Formula; Space group; System; Theory; ε_s
orthorhombic GeSiO4; Cmmm; uniaxial strain ε = +0.8% along [100]; DFT (PBEsol); 12.4